Simulation summary

beta-Ga₂O₃, Zr substituting for Ga, octahedral Ga site, charge +1, no free-carrier scattering, 1e20 defects/cm³ / r²SCAN + T-matrix and Boltzmann transport (remark: this method missed its lab check on dopants that give free carriers; the defect's scattering is probably a little low) / mean phonon-defect scattering rate (1.5 THz) 1.1 ns⁻¹ / mean phonon-defect scattering rate (2 THz) 6.7 ns⁻¹ / mean phonon-defect scattering rate (3 THz) 71 ns⁻¹ / mean phonon-defect scattering rate (4 THz) 73 ns⁻¹ / mean phonon-defect scattering rate (6 THz) 41 ns⁻¹
2H-WSe₂, Cu substituting for W / DD-RSH-CAM (remark: less sure for a partly filled d or f shell; this method missed its lab check) / transition level above valence band (0/-1) 0.52 eV / transition level below conduction band (0/-1) 0.98 eV / transition level above valence band (-1/-2) 1.12 eV / transition level below conduction band (-1/-2) 0.39 eV